{"compound": "C2/c Ta₂O₅ (111)/Pnma Sr₂Si (100)", "method": "r2SCAN+rVV10", "ideal work of separation [J m-2]": 1.69, "closest atomic contact across the interface [angstrom]": 2.23, "interface dipole [eV]": 2.57}
{"compound": "InAs₁₋ₓPₓ (x = 0.5625)/InP heterojunction, strained to InP (001)", "method": "HSE06 with spin–orbit coupling", "CBO (InP relative to InAs₀.₄₃₇₅P₀.₅₆₂₅) [eV]": 0.199, "VBO (InAs₀.₄₃₇₅P₀.₅₆₂₅ relative to InP) [eV]": 0.289, "calculated band gap Eg of InAs₀.₄₃₇₅P₀.₅₆₂₅ [eV]": 0.896, "calculated band gap Eg of InP [eV]": 1.384}
{"compound": "P4₂/mnm RuO₂ (100)/Fm3̄m HfC (100)", "method": "r2SCAN+rVV10", "ideal work of separation [J m-2]": 1.86, "closest atomic contact across the interface [angstrom]": 1.46, "work function of RuO₂ minus that of HfC [eV]": 1.53}
{"compound": "Ge/Si heterojunction, strained to Si₀.₉₆₈₇₅Ge₀.₀₃₁₂₅ (001)", "experiment": "the interface of Si with Ge: conduction band offset 0.26 eV (in size, capacitance-voltage), valence band offset 0.39 eV (Ge's edge is the higher, (001) face, Ge deposited by CVD on (001) Si, probably not pseudomorphic, reverse-bias capacitance)", "method": "HSE06 with spin–orbit coupling", "CBO (Si relative to Ge) [eV]": -0.414, "VBO (Ge relative to Si) [eV]": 1.044, "calculated band gap Eg of Ge [eV]": 0.473, "calculated band gap Eg of Si [eV]": 1.102}
{"compound": "Pn3̄m SiC₂N₄ (111)/Pnma SrCaGe (001)", "method": "r2SCAN+rVV10", "ideal work of separation [J m-2]": 1.64, "closest atomic contact across the interface [angstrom]": 2.29, "interface dipole [eV]": 0.34}
{"compound": "amorphous Hf2Nb2O9 on 4H-SiC", "method": "r2SCAN with hybrid band edges", "remark": "a learned potential made the glass", "valence band discontinuity (barrier for holes from 4H-SiC into Hf₂Nb₂O₉) [eV]": 2.248}
{"compound": "LaGaₓLu₁₋ₓO₃ (x = 0.5)/AgNbO₃ heterojunction, strained to GdScO₃ (001)", "method": "a dielectric-dependent hybrid with spin–orbit coupling", "VBO (LaGa₀.₅Lu₀.₅O₃ relative to AgNbO₃) [eV]": -0.578, "calculated band gap Eg of LaGa₀.₅Lu₀.₅O₃ [eV]": 6.703, "calculated band gap Eg of AgNbO₃ [eV]": 2.268}
{"compound": "P-4m2 InGaSb2(100) [zincblende (110)] on Pmn21 AgCu2PS4(010)", "method": "r2SCAN+rVV10", "ideal work of separation [J m-2]": 0.51, "closest atomic contact across the interface [angstrom]": 2.58, "interface dipole [eV]": -0.22}
{"compound": "Hf₀.₉Si₀.₁O₁.₇₁N₀.₁₉/GaN insulator-semiconductor interface", "method": "r2SCAN with hybrid band edges", "remark": "a learned potential made the glass", "valence band discontinuity (barrier for holes from GaN into Hf₀.₉Si₀.₁O₁.₇₁N₀.₁₉) [eV]": 0.478}
{"compound": "Pm-3m ScRh3(110) on Pmc21 ScAlN2(110) [wurtzite (10-10)]", "method": "r2SCAN+rVV10", "remark": "this method failed a lab check: work of separation", "ideal work of separation [J m-2]": 2.81}
{"compound": "PtSi deposited on Si (001), with Al segregated at the interface", "method": "r2SCAN with HSE06 band edges", "remark": "this method failed its lab check", "Ec − EF at the interface [eV]": 0.83, "EF − Ev at the interface [eV]": 0.29}
{"compound": "amorphous La1O1.09N0.27 on GaN", "method": "r2SCAN with hybrid band edges", "remark": "a learned potential made the glass", "valence band discontinuity (barrier for holes from GaN into La₁O₁.₀₉N₀.₂₇) [eV]": -0.727}
{"compound": "Ir gate on SiO₂", "method": "DFT (r2SCAN)", "remark": "a learned potential made the glass", "effective workfunction Φ_eff [eV]": 4.882, "metal work function after separation from the dielectric [eV]": 5.227, "unrelaxed work of separation [J m-2]": 0.591}
{"compound": "film of Ibam SiS₂ (100) on Cmcm MgTi₂O₅ (001)", "method": "r2SCAN+rVV10 with HSE06 band edges", "VBO (SiS₂ relative to MgTi₂O₅) [eV]": -0.93, "CBO (SiS₂ relative to MgTi₂O₅) [eV]": -1.50}
{"compound": "I4/mmm Pt₂Si (100)/I4̄2d CdSnAs₂ (100)", "method": "r2SCAN+rVV10", "remark": "this method failed a lab check: work of separation", "ideal work of separation [J m-2]": 1.74}
{"compound": "P4/nmm ZrSiSe(001) on Fd-3m Y2Ti2O7(100)", "method": "r2SCAN+rVV10", "remark": "this method failed a lab check: work of separation", "ideal work of separation [J m-2]": 0.72}
{"compound": "Pm3̄m FeCo (110)/C2/m NbAs₂ (001)", "method": "r2SCAN+rVV10", "closest atomic contact across the interface [angstrom]": 2.40, "work function of FeCo minus that of NbAs₂ [eV]": 0.91}
{"compound": "O interstitial at the ZrSi₂/Si interface with ZrSi₂(010) ∥ Si(001)", "system": "0.42 × 10¹⁴ atoms per square centimeter", "method": "DFT (r2SCAN)", "remark": "an idealized interface; this method failed its lab check", "ΔφBn, doped minus clean interface [eV]": -0.01}
{"compound": "film of I4/mcm Ta₂B (101) on Pnma CuSbS₂ (001)", "method": "r2SCAN+rVV10 with HSE06 band edges", "remark": "this method failed a lab check: a barrier's change between two metals on one substrate", "Ec − EF at the interface [eV]": 0.59, "EF − Ev at the interface [eV]": 1.05}
{"compound": "film of Fd3̄m Si (110) on F4̄3m ScNiBi (110)", "method": "r2SCAN+rVV10 with HSE06 band edges", "VBO (Si relative to ScNiBi) [eV]": -0.51, "CBO (Si relative to ScNiBi) [eV]": 0.40}
{"compound": "Ti2Ga on GaP(001)", "method": "DFT (r2SCAN)", "interfacial energy per unit area (γ_int) [J m-2]": 0.04}
{"compound": "amorphous SiO₂/largely crystalline HfO₂ with an oxide layer whose cations are 75% Nb and 25% Ca", "method": "DFT (r2SCAN)", "remark": "a learned potential made the glass", "threshold-voltage change (ΔVTH) [V]": -0.289, "thickness increase [angstrom]": 3.049, "E_form per cation w.r.t. crystalline oxide [eV]": -0.286}
{"compound": "crystalline TcW gate on HfSiO₄, with 4.5 O/nm² at the interface", "method": "DFT (r2SCAN)", "remark": "a learned potential made the glass", "metal work function after separation from the dielectric [eV]": 5.181, "unrelaxed work of separation [J m-2]": 1.355}
{"compound": "PbZr0.25Sn0.75O3/LaScO3 on PbZr0.25Sn0.75O3(001)", "method": "a dielectric-dependent hybrid with spin–orbit coupling", "remark": "this method failed a lab check: barrier for electrons", "CBO (LaScO₃ relative to PbZr₀.₂₅Sn₀.₇₅O₃) [eV]": 1.683}
{"compound": "monolayer WS2 on Tl(10-10)", "method": "r2SCAN+rVV10 with HSE06 band edges", "remark": "this method failed a lab check: a barrier's change between two contacts, against spectra", "Ec − EF at the interface [eV]": 0.328, "EF − Ev at the interface [eV]": 1.738}
{"compound": "I4₁/amd Mo₂N (001)/F4̄3m InAs (100)", "method": "r2SCAN+rVV10", "closest atomic contact across the interface [angstrom]": 2.62, "interface dipole [eV]": -1.81}
{"compound": "ScNi2 on Ga2AsSb(110)", "method": "r2SCAN with HSE06 band edges", "remark": "this method failed its lab check", "Ec − EF at the interface [eV]": -0.01, "EF − Ev at the interface [eV]": 0.42}
{"compound": "film of P3̄m1 HfSe₂ (0001) on P6₃mc GaN (0001)A", "method": "r2SCAN+rVV10 with HSE06 band edges", "VBO (HfSe₂ relative to GaN) [eV]": 2.58, "CBO (HfSe₂ relative to GaN) [eV]": 0.38}
{"compound": "I4/mcm TiSb₂ (101)/Ia3̄ In₂O₃ (110)", "method": "r2SCAN+rVV10", "remark": "this method failed a lab check: work of separation", "ideal work of separation [J m-2]": 1.48}
{"compound": "CdF₂ (110) with a Cu (001) overlayer", "method": "r2SCAN+rVV10", "remark": "this method failed a lab check: a work of adhesion's change between two substrates", "ideal work of separation [J m-2]": 1.12, "work of adhesion (lesser of the work of separation and twice the metal surface energy) [J m-2]": 1.12, "contact angle θ [deg]": 116}
{"compound": "film of Pna2₁ MgGeN₂ (010) on Pcca BiGaO₃ (001)", "method": "r2SCAN+rVV10 with HSE06 band edges", "VBO (MgGeN₂ relative to BiGaO₃) [eV]": 0.00, "CBO (MgGeN₂ relative to BiGaO₃) [eV]": 1.23}
{"compound": "I-42d AgGaSe2(101) on I-42d MgSiAs2(101), fit 2", "method": "r2SCAN+rVV10 with dielectric-dependent hybrid r2SCAN band edges", "remark": "this method missed its lab check", "VBO (AgGaSe₂ relative to MgSiAs₂) [eV]": -0.81, "CBO (AgGaSe₂ relative to MgSiAs₂) [eV]": -1.19}